Simulation summary

| Formula | Case | Method | Remark | Result |
|---|---|---|---|---|
| amorphous Si3N4 slab terminated by F (4.3 per nm²) and NH (4.3 per nm²) | reaction N-H* + SiMe3(NMe2) → N-SiMe3* + HNMe2 (SiMe3(NMe2) = (dimethylamino)trimethylsilane), 1.16 nm² cell | optB88-vdW//r2SCAN+rVV10 | not checked against measurements; its edge-sharing tetrahedra may be unusually reactive; one patch of a glass that a learned potential made; the slab has a lower form | reaction energy before product desorption, relative to the separated reactants -1.12 eV; overall reaction energy, separated reactants to separated products -0.57 eV; gaseous product desorption energy 0.55 eV |
| MoO2(C2H5)Cl* + H* → MoO2Cl* + C2H6* step on the (110) surface of Mo | - | optB88-vdW//rev-vdW-DF2 | this method puts whole depositions too far uphill | reaction energy E_rxn, non-interacting separate adsorbates 0.28 eV |
| NH2/H-terminated GaN(10-10), with one NH2 per surface Ga and one H per surface N | reaction N-H* + N-GaMe2* → (N)2GaMe* + CH4 (later ligand exchange; following N-H* + GaMe3 → N-GaMe2* + CH4; the grafted Ga is bonded to one N and one NH2 of the surface), 0.99 nm² cell | RPBE//r2SCAN+rVV10 | not checked against measurements | energy of reaction to the separated products, best of the sites examined -0.13 eV |
| W(110) surface reaction step Al(CH3)3(s) + WOCl4(s) → Al(CH3)3Cl(s) + WOCl3(s), with (s) denoting an adsorbed surface species | - | RPBE//rev-vdW-DF2 | this method puts whole depositions too far uphill; a bond is so stretched that an adsorbate may be little more than its pieces | reaction energy E_rxn, non-interacting separate adsorbates -1.49 eV |
| (0001) surface of fluorinated α-Al2O3, 15.3 F atoms/nm² | ligand transfer F* + Zn(CH3)2 → CH3* + ZnF(CH3), which hands CH3 to a top Al atom (originally bonded to 3 O and 3 F), 1.37 nm² cell | rev-vdW-DF2//r2SCAN+rVV10 | not checked against measurements; a surface atom is also pulled from its site | reaction energy before product desorption, relative to the separated reactants 1.14 eV |
| CH3CH2CH2CH3* → CH3CH2CH2CH2* + H* on Ru(10-15) | - | RPBE//rev-vdW-DF2 | not checked against measurements | reaction energy E_rxn, non-interacting separate adsorbates -0.18 eV |
| otherwise clean Si(001)-2×1, calculated in a cell of four dimers | reaction H* + H* → H2(g) (recombinative desorption) at neighbouring atoms of two dimers in one row (Si-H and Si-H), 1.18 nm² cell | RPBE//r2SCAN+rVV10 | not checked against measurements; a bare dimer is flat rather than buckled in some state; a state with two lone dangling bonds may have a lower, spin-polarized form; its electronic state is in doubt | energy of reaction to the adsorbed products (desorption not included) 1.91 eV |
| fragmentation of surface-bound MoO(H2O)(NH2) into surface-bound MoO(NH2) and H2O on the (001) face of beta-Mo2N terminated by molybdenum and nitrogen | - | RPBE//rev-vdW-DF2 | this method puts whole depositions too far uphill | reaction energy E_rxn, non-interacting separate adsorbates 0.01 eV |
| loss of a C atom from CHCCHC* to the Ir(111) surface, leaving CHCCH* + C* | - | r2SCAN+rVV10//rev-vdW-DF2 | not checked against measurements | reaction energy E_rxn, non-interacting separate adsorbates 0.07 eV |
| reaction CNH2* → CNH* + H* on Si-terminated ZrSi2(021) (axes c < a < b) | - | optB88-vdW//rev-vdW-DF2 | not checked against measurements | reaction energy E_rxn, non-interacting separate adsorbates -0.29 eV |
| BCl2* → BCl* + Cl* on Cu(111) | - | rev-vdW-DF2 | not checked against measurements | reaction energy E_rxn, non-interacting separate adsorbates -0.41 eV |
| surface reaction CoCl2(ads) + H(ads) → CoCl(ads) + HCl(ads) on Co/Si-terminated CoSi2(110) | - | rev-vdW-DF2 | this method puts whole depositions too far uphill | reaction energy E_rxn, non-interacting separate adsorbates 0.23 eV |
| C6* ring-to-chain transformation on the Al-terminated (100) surface of RuAl | chain-C6: a chain of bare carbon atoms, ring-C6: a ring of bare carbon atoms | optB88-vdW//rev-vdW-DF2 | not checked against measurements | reaction energy E_rxn, non-interacting separate adsorbates -1.85 eV |
| methylated amorphous SiO2 with 2.8 Si-CH3/nm² and 1.4 OH/nm² (model of SiOCH) | reaction imidazole → N2C3H3* + H* (by N-H scission, opening one of the surface's Si-O bonds), 1.45 nm² cell | HSE06-D3(BJ)//r2SCAN+rVV10 | not checked against measurements; one patch of a glass that a learned potential made; the slab may have a lower form | reaction energy before product desorption, relative to the separated reactants 0.92 eV |
| hydroxylated monoclinic ZrO2 (-111) surface with a bridging OH density of 4.5 nm⁻² | reaction O-H* + HfCl4 → O-HfCl3* + HCl at a full inhibitor layer of acetylacetone (enol) (bound by Hacac + OH* → C5H7O2* + H2O; 3.0 per nm²), 1.33 nm² cell | ωB97M-V//r2SCAN+rVV10 | not checked against measurements | overall reaction energy, separated reactants to separated products -1.28 eV |
| ligand loss from adsorbed Al(CH3CH(CH3)O) yielding one Al adatom and adsorbed CH3CH(CH3)O on Al-terminated Al3Ti(110) | - | r2SCAN+rVV10//rev-vdW-DF2 | this method puts whole depositions too far uphill | reaction energy E_rxn, non-interacting separate adsorbates -0.05 eV |
| Co(CH2CCH2)(CO)* dissociation into Co(CH2CCH2)* and CO* on Co(0001) | - | RPBE//rev-vdW-DF2 | this method puts whole depositions too far uphill | reaction energy E_rxn, non-interacting separate adsorbates 0.21 eV |
| Ta(NH)Cl4* → TaNCl4* + H* on the N-terminated ε-TaN(10-11) surface | - | RPBE//rev-vdW-DF2 | this method puts whole depositions too far uphill; a bond is so stretched that an adsorbate may be little more than its pieces | reaction energy E_rxn, non-interacting separate adsorbates 0.01 eV |
| reaction Co(tmeda)* → Co(CH3N(CH2)CH2CH2N(CH3)CH3)* + H* on Co/Si-terminated CoSi(100) | tmeda: tetramethylethylenediamine | r2SCAN+rVV10//rev-vdW-DF2 | this method puts whole depositions too far uphill; the slab's lower magnetic state isn't used | reaction energy E_rxn, non-interacting separate adsorbates -0.21 eV |
| elementary step SiH3SiH2SiH2* → SiH3SiH2* + SiH2* on NiSi(111) with mixed Ni/Si termination | - | RPBE//rev-vdW-DF2 | not checked against measurements | reaction energy E_rxn, non-interacting separate adsorbates -0.67 eV |
| H2O* dissociation to OH* + H* on O/Rh(111) with 11.9 O atoms/nm² | 1.01 nm² cell | rev-vdW-DF2 | not checked against measurements | reaction energy E_rxn, non-interacting separate adsorbates 1.34 eV |
| amorphous GeS2 | reaction S-S + HF → S-F + H-S of one molecule with one S-S bond, at one 2.05 Å bond picked as typical, with the attacked S bonded to 1 S and 1 Ge, and the leaving S to 2 S at an angle of 107° to the bond | PBE0-D3(BJ) on r2SCAN+rVV10 geometries | the same calculation in r2SCAN+rVV10 missed its lab check on reaction energies; a learned potential made the glass | energy change on reaction, starting from the free gas and the gas-free glass (negative when favoured) 1.42 eV |
| SiHBr2_ads → SiHBr_ads + Br_ads on silicon-terminated TiSi2(111) with the C54 structure | - | RPBE//rev-vdW-DF2 | not checked against measurements | reaction energy E_rxn, non-interacting separate adsorbates -0.20 eV |
| non-crystalline Ta2O5 | reaction Ta-O + HF → Ta-F + H-O of one molecule with one Ta-O bond, at one 1.9 Å bond picked as typical, with the attacked Ta bonded to 6 O, and the leaving O to 3 Ta at angles of 125° and 140° to the bond | rev-vdW-DF2 on r2SCAN+rVV10 geometries | the same calculation in r2SCAN+rVV10 missed its lab check on reaction energies; a learned potential made the glass; the search is unsure in glasses with a metal; the molecule splits at another bond first; the attacked bond doesn't fully break | energy change on reaction, starting from the free gas and the gas-free glass (negative when favoured) 0.54 eV |
| amorphous TiO2 with 4.1 OH per nm² | reaction Ru(tmm)(CO)3 → Ru(tmm)(CO)2* + CO (Ru(tmm)(CO)3 = tricarbonyl(trimethylenemethane)ruthenium) at a full inhibitor layer of acetic acid (bound by AcOH + OH* → C2H3O2* + H2O; 4.1 per nm²), less one molecule per cell,, 1.46 nm² cell | r2SCAN+rVV10 | not checked against measurements; one patch of a glass that a learned potential made | reaction energy before product desorption, relative to the separated reactants 0.58 eV; overall reaction energy, separated reactants to separated products 0.85 eV |
| surface reaction CH3C(CH)CH3_ads → CH3C(C)CH3_ads + H_ads on CoAl(110), Al/Co termination | - | RPBE//rev-vdW-DF2 | not checked against measurements | reaction energy E_rxn, non-interacting separate adsorbates -0.67 eV |
| amorphous HfO2 with 6.7×10¹⁴ OH/cm² | reaction O-H* + Hf(MeCp)2Me2 → O-Hf(MeCp)2Me* + CH4 (Hf(MeCp)2Me2 = dimethylbis(methylcyclopentadienyl)hafnium) at a full inhibitor layer of acetic acid (bound by AcOH + OH* → C2H3O2* + H2O; 6.7 per nm²), less one molecule per cell,, 1.19 nm² cell | ωB97M-V//r2SCAN+rVV10 | not checked against measurements; a surface atom is drawn up, over an unknown barrier; one patch of a glass that a learned potential made | reaction energy before product desorption, relative to the separated reactants -1.81 eV; overall reaction energy, separated reactants to separated products -1.70 eV |
| hydrogenated amorphous silicon nitride (SiN:H) with 20% H (modelled as Si44N62H26) | reaction Si-H + HBr → Si-Br + H2 of one molecule with one Si-H bond, at one 1.48 Å bond picked as typical, with the attacked Si bonded to 2 H and 2 N, and the leaving H to 1 Si | PBE0-D3(BJ) on r2SCAN+rVV10 geometries | the same calculation in r2SCAN+rVV10 missed its lab check on reaction energies; the glass is a bond-switching model | final-state energy relative to the free reactant molecule and pristine glass (by-product in the gas phase, negative if exoergic) -0.32 eV |
| elementary step acac* → CH3CCHC(CH3)O* + O* on RhAl(110) terminated by both Al and Rh | acac: acetylacetonate | r2SCAN+rVV10//rev-vdW-DF2 | not checked against measurements | reaction energy E_rxn, non-interacting separate adsorbates -0.17 eV |
| Ta(CH3C(CH2)CH3)Br4* → TaBr4* + CH3C(CH2)CH3* on the Al-terminated Al3Ta(110) surface | - | optB88-vdW//rev-vdW-DF2 | this method puts whole depositions too far uphill | reaction energy E_rxn, non-interacting separate adsorbates -0.95 eV |
| otherwise H-passivated Si(001)-2×1 surface | reaction GeH3* → GeH* + H2(g) (elimination from an adsorbed fragment; the group's H leaves with one of its own H atoms) at the two atoms of one dimer (Ge-GeH3 and Ge-H), 2.36 nm² cell | r2SCAN+rVV10 | not checked against measurements | reaction energy with products at infinite separation 1.41 eV; energy of reaction to the adsorbed products (desorption not included) 1.39 eV; ΔE_des of the gaseous product 0.02 eV |
| SiCl2N(CH3)2* → SiClN(CH3)2* + Cl* on the Si-terminated (10-11) surface of hexagonal MoSi2 | - | r2SCAN+rVV10//rev-vdW-DF2 | not checked against measurements | reaction energy E_rxn, non-interacting separate adsorbates -0.71 eV |